Computed values

- MgZnO2 [Pmmn], (010) surface, 8.5 Å film: PBE (remark: doubtful: it includes the strain energy of another functional's geometry) specific surface energy 0.6 J m⁻²